compound, case, method, remark, result
H-covered Si(001)-2×1 with unrebonded SB steps, "reaction SiCl4(g) + H* → SiCl3* + HCl(g) (exchange with a surface group; the two bonds swap partners) at a surface Si atom at a step's edge, 4.73 nm² cell", r2SCAN+rVV10, not checked against measurements, "adsorption energy before reaction (negative if bound) -0.31 eV; reaction energy (from the separated reactants to the separated products) 0.89 eV; reaction energy (from the separated reactants to the adsorbed products, before desorption) 0.69 eV; desorption energy of the gaseous product 0.20 eV"
α-cristobalite SiO2(101) terminated by 4.9 non-geminal single silanol groups per nm², "reaction O-SiMe3* + N2O → O-SiMe2(OMe)* + N2 (oxidant's insertion; following O-H* + SiMe3(NMe2) → O-SiMe3* + HNMe2; the grafted Si is bonded to one O of the surface), surface supercell of 1.63 nm²", ωB97M-V//r2SCAN+rVV10, not checked against measurements, "adsorption energy before reaction (negative if bound) -0.32 eV; reaction energy (from the separated reactants to the separated products) -3.62 eV; reaction energy (from the separated reactants to the separated products, at the best site found) -3.68 eV; reaction energy (from the separated reactants to the adsorbed products, before desorption) -3.77 eV; desorption energy of the gaseous product 0.16 eV"